crystal	space group	system	theory	result
Ag	-	(111)-oriented slab, ca. 10 Å thick	r2SCAN meta-GGA	density of states within about 0.2 eV of the Fermi level 0.286 states/eV per atom
Ag2Mg3Te4	P-43m, cubic	Sb(Te) center, 1 out of 16	PET-OMAD-S (machine-learned potential)	substitution energy 1.59 eV